compound & space group & method & theoretical density [g/cc] & energy above the lowest-energy combination of other phases [meV per atom] & cohesive energy (E_coh) [eV/atom] \\
\hline
Ag1 As1 In1 O5 & P-1 & r2SCAN+rVV10 & 6.05 & 53 & 4.14 \\